monoclinic HfO₂ [P2₁/c], W–La complex (W_Hf–La_Hf), charge -1, spin 1, about C1 symmetry, nucleus: Hf with 7 O at 2.04 to 2.24 Å, 3.38 Å from the atom with the most spin by r²SCAN on HSE06 geometries -> atomic spin population (Voronoi partitioning) 0.008 electrons
4H-SiC, substitutional vanadium on the Si site complexed with substitutional Cl on the C site, 4H polytype, charge 0, spin 1, on the quasi-cubic site of C and the quasi-cubic site of Si, about Cs symmetry, nucleus: V with 4 C at 1.98 to 2.46 Å and 1 Cl at 2.35 Å, part of the defect and with the most spin by PBEsol on HSE06 geometries -> atomic spin population (Voronoi partitioning) 1.604 electrons